First-principles data

Task: estimate the DFT (r2SCAN) result for Co diffusing by the vacancy mechanism in Ti$_{2}$AlN (#194) (Al-site substitutional–vacancy pair, vacancy also on the Al site).
Answer: Bader charge of Co (at the transition state) -1.25 e, magnetic moment of Co (at the transition state) 1.55 μB, relaxation volume (at the transition state) -2.1 Å³, shortest Co-Ti distance (at the transition state) 2.46 Å and shortest Co-Al distance (at the transition state) 2.48 Å

Task: estimate the r²SCAN+rVV10 result for the reaction H* + H* → H2(g) (recombinative desorption) at neighbouring atoms of two dimers in one row (Si-H and Si-H) on hydrogen-passivated silicon (001) 2×1 surface with one C neighbour in the top layer, at the nearest equivalent site not bonded to the reaction site (2.36 nm² surface cell) (remark: not checked against measurements).
Answer: reaction energy (to the separated products) 2.28 eV, reaction energy (to the adsorbed products, before desorption) 2.23 eV and desorption energy of the gaseous product 0.05 eV

Q: What does r²SCAN on r²SCAN+rVV10 geometries give for a C atom (in CO; bonded to O, and to Ir of the surface; one of 2 alike) of reacted CoCp(CO)2 (split into C5H5Co (on Ir) and 2 × CO (on Ir)) on bare Ir(111) slab (coverage = 0.98/nm2) (remark: other products may be lower)?
A: The Bader charge of C (ground state) is 0.98 e, the Bader charge of C (with the core hole, counting its charge) is 0.28 e and the adsorbate's gain of Bader electrons with the core hole (which overstates the charge transfer) is 1.13.

Task: estimate the optB88-vdW//rev-vdW-DF2 result for *RhO(CH$_{2}$CHCHCH$_{2}$) → *Rh(CH$_{2}$CHCHCH$_{2}$) + *O over Rh(111) (remark: this method puts whole depositions too far uphill).
Answer: reaction energy (each species adsorbed separately) -0.17 eV

Q: What does transition-state theory on RPBE//r²SCAN+rVV10 give for the etch step (*N)2TiF2 + H2O(g) → (*N)TiF2(OH) + *NH (H2O breaking the Ti-N back bond; once the site has reacted with 1 HF; Ti in place of the reacting Si atom; the site also has a dative bond to *NH2) on β-Si$_{3}$N$_{4}$(0001) (NH$_{2}$: 6.0 nm⁻², NH: 6.0 nm⁻²) (1.50 nm² surface cell) (remark: r2SCAN+rVV10 missed its lab check on barriers)?
A: The log10 of the rate of crossing the barrier in s⁻¹ (from the gas at 1 Torr, per free site, 25 °C) is -9.8, the log10 of the rate of crossing the barrier in s⁻¹ (from the gas at 1 Torr, per free site, 250 °C) is -5.0, the log10 of the rate of crossing the barrier in s⁻¹ (from the gas at 1 Torr, per free site, 600 °C) is -2.3, the log10 of the rate constant of crossing the barrier in s⁻¹ (from the adsorbed state, 25 °C) is -3.0 and the log10 of the rate constant of crossing the barrier in s⁻¹ (from the adsorbed state, 250 °C) is 3.1.

Task: estimate the DFT (r2SCAN) result for the extrinsic SF on (0001) in indium arsenide (InAs) (#186).
Answer: expansion normal to the fault -0.035 Å and step in an electron's potential energy across the fault (going towards the cation face) -0.033 eV

Q: What does DFT (r2SCAN) give for a Ga atom (neighbours O at 1.87, 1.87 and 1.87 Å; H at 1.64 Å; nearest metal Ga at 3.09 Å; 1.64 Å from the defect) at an O vacancy holding one H (charge 0; as H on metal; the missing O was bonded to 3 Ga; nearest metals Ga at 1.8 Å, Ga at 2.2 Å, Ga at 2.2 Å, Ga at 3.0 Å and Ga at 3.2 Å) in amorphous Ga2O3 (remark: a learned potential made the glass; this form is never the stable one in HSE06)?
A: The net s spin on the atom (in its PAW sphere) is 0.064 electrons, the net p spin on the atom (in its PAW sphere) is 0.051 electrons and the net d spin on the atom (in its PAW sphere) is 0.004 electrons.

Task: estimate the r²SCAN-D4//PBE0-D3(BJ) result for the gas-phase reaction cyclo[CH2CH2CH2CH2CH2CH2CH2CH2] → cyclo[CH2CH2CH2CH2CH2CH2CHCH] + H2 (remark: the same calculation in ωB97M-V missed its lab check on main-group barriers).
Answer: activation enthalpy at 298 K (one step) 458.8 kJ/mol

Task: estimate the a collision-limit estimate on CCSD(T)//PBE0-D3(BJ) result for the gas-phase reaction Co(CF3)(CO)4 → Co(CF3)(CO)3 + CO (remark: not checked against measurements; a ground state's spin is unsure; a large T1 diagnostic).
Answer: log10 of an upper bound on the high-pressure rate constant in s⁻¹ (200 °C) 3.9, log10 of an upper bound on the high-pressure rate constant in s⁻¹ (300 °C) 6.5 and log10 of an upper bound on the high-pressure rate constant in s⁻¹ (400 °C) 8.4

Q: What does B3LYP-D4/C-PCM with 12 explicit outer waters give for [Ru(CN)(H$_{2}$O)$_{5}$]²⁺ dissolved in water (octahedral, doublet, ligand bound by 1 C; ligand, in any protonation state: cyanide)?
A: The mean bond length from Ru to the ligand's C is 1.959 Å, the mean bond length from Ru to water is 2.069 Å, the number of hydrogen bonds donated to the outer waters is 10 and the number of hydrogen bonds accepted from the outer waters is 2.

Q: What does ωB97X-D3(BJ) give for the transition state of the gas-phase silylation Zn(CH3)2 + Si2H6 → Zn(SiH3)(CH3) + SiH3CH3 (singlet path)?
A: The magnitude of the imaginary frequency is 233 cm-1, the Zn-Si distance (additional bond between the two reactants) is 2.44 Å, the Zn-Si Mayer bond order (additional bond between the two reactants) is 0.42 and the total Hirshfeld charge on the first reactant's atoms is 0.08 e.

Q: What does r²SCAN on r²SCAN+rVV10 geometries give for a C atom (in C11H21O2; bonded to 2 C and O) of reacted 2,2,6,6-tetramethyl-3,5-heptanedione (enol) (turned into C11H21O2 (with H from the slab, on Si)) on H/Si(100)-(2×1) (1 ML, one H per dimer atom) (coverage = 0.42/nm2) (remark: other products may be lower)?
A: The Bader charge of C (ground state) is 0.34 e, the Bader charge of C (with the core hole, counting its charge) is -0.60 e and the adsorbate's gain of Bader electrons with the core hole (which overstates the charge transfer) is 0.11.

Task: estimate the ωB97M-V/SMD//B3LYP-D4 result for the second transition state in the aqueous cleavage of the Sn-O bond of Sn(CH3)(OH)2-OSn(OH)2CH3 (a cluster model of a tin-oxo resist) by HF (3 further explicit waters, etchant at 1 mol/L, a path on which the metal first binds the new group; at this point: 2 H transfers).
Answer: Sn-O Wiberg bond order (bond to the leaving group) 0.57, intrinsic atomic orbital charge on the central Sn 1.86 e and intrinsic atomic orbital charge on the leaving O -0.97 e

Task: estimate the ωB97X-D3(BJ) result for gaseous CrOBr (name: bromooxochromium).
Answer: Cr-O distance 1.571 Å, Cr-Br distance 2.313 Å and Br-Cr-O angle 138 degrees

Q: What does RPBE + dilute-defect thermodynamics give for TiSi2 (Fddd) (0.2 at.% excess Ti, with a the shortest axis and c the longest) (remark: the same calculation in r2SCAN missed its lab check on diffusion in compounds; a lower path may exist)?
A: The effective activation energy at 300 °C of diffusion by the divacancy, formation plus migration (along c) is 6.38 eV.

Q: What does transition-state theory on rev-vdW-DF2//r²SCAN+rVV10 give for the reaction O-H* + HfCp2Me2 → O-Hf(C5H5)Me2* + CpH (HfCp2Me2 = bis(cyclopentadienyl)dimethylhafnium) at a full inhibitor layer of trimethoxy(propyl)silane (bound by Si(nPr)(OMe)3 + H* → SiC5H13O2* + CH4O; 2.5 per nm²) on a-HfO$_{2}$ slab with 6.7 surface OH per nm² (supercell area 1.19 nm², p$_{gas}$ = 10 Pa) (remark: not checked against measurements; from a constrained structure, not a true saddle; one patch of a glass that a learned potential made; other bonds change too; the final products' energy is unknown; with estimated vibrations)?
A: The log10 of the net rate per site in s⁻¹, ignoring competing reactions (150 °C) is -44.8, the log10 of the net rate per site in s⁻¹, ignoring competing reactions (250 °C) is -36.8 and the log10 of the net rate per site in s⁻¹, ignoring competing reactions (350 °C) is -31.3.

Task: estimate the ωB97M-V//ωB97X-D3(BJ) result for the reaction Mo(C6H6)(CO)2⁺(g) → Mo(CO)2⁺(g) + C6H6(g) (remark: not checked against measurements; far from the other functionals).
Answer: dissociation energy at 0 K 2.96 eV

Q: What does HSE06-D3(BJ)//r²SCAN+rVV10 give for the etch reaction ZnF2(s) + HCOOH(g) → ZnF(HCOO)(g) + HF(g) of bulk ZnF2 (P42/mnm) (remark: only r2SCAN+rVV10 has a lab check's verdict)?
A: The overall reaction energy per atom removed is 2.40 eV.

Task: estimate the PBE0-D3(BJ)//ωB97X-D3(BJ) result for the gas-phase dissociative electron attachment e⁻ + CuCp(OH) → CuCp + OH⁻ (remark: not checked against measurements; the double hybrid and the other functionals disagree).
Answer: thermochemical threshold energy at 0 K 1.39 eV

Q: What does r²SCAN with HSE06 band edges give for Ti in an interstitial position in c-boron phosphide (at the chemical-potential limit giving the lowest formation energy, Δμ(Ti) = -2.24 eV (elemental reference)) (remark: a lower state may be missing; not checked against measurements)?
A: The formation energy with Fermi level at valence band top (charge +2) is 5.19 eV, the formation energy with Fermi level at valence band top (charge +1) is 5.61 eV, the formation energy with Fermi level at valence band top (charge 0) is 6.96 eV, the formation energy with Fermi level at valence band top (charge -1) is 8.71 eV, the formation energy with Fermi level at valence band top (charge -2) is 11.28 eV and the formation energy with Fermi level in mid gap is 6.59 eV.

Task: estimate the DFT (r2SCAN) result for a free-standing 0.94 nm thick (110) film of Nb (Im-3m) (4 atomic layers, 300 K, current along [1-1-1]) (remark: not checked against measurements).
Answer: ballistic conductance per width (Fermi level shifted by -0.2 eV) 18.9 G₀/nm, ballistic conductance per width (Fermi level shifted by -0.1 eV) 17.8 G₀/nm, ballistic conductance per width (Fermi level shifted by +0.1 eV) 15.0 G₀/nm and ballistic conductance per width (Fermi level shifted by +0.2 eV) 14.2 G₀/nm

Task: estimate the DFT (PBEsol) result for the tetragonal (P42/nmc) phase of HfO$_{2}$ doped with Gd on 12.5% of cation sites, with 3.12% of the O sites vacant for charge compensation (film constrained in plane to the (001) net of the polar phase, biaxially strained by +2%, own lowest-energy orientation, alloy modeled by one Hf$_{28}$Gd$_{4}$O$_{62}$ SQS) (remark: not checked against measurements; the tetragonal cell is distorted, and is tetragonal only on average).
Answer: mean optical permittivity 4.91

Q: What does r²SCAN+rVV10 give for single Sn adatom on a free-standing h-BN monolayer containing a single N vacancy (remark: not checked against measurements)?
A: The barrier to pass through the sheet from where it lands (from above) is 5.36 eV and the barrier to pass through the sheet from where it lands (from below) is 5.36 eV.

Q: What does scalar-relativistic r²SCAN give for the isolated neutral Na–Rh diatomic system (lowest state found, V(r)/(Z_1Z_2e²/4πε_0r)) (remark: not checked against measurements)?
A: The screening function (1.8 Å apart) is 0.000469, the screening function (2 Å apart) is 7.66e-05, the screening function (2.2 Å apart) is -0.000215 and the screening function (2.4 Å apart) is -0.000396.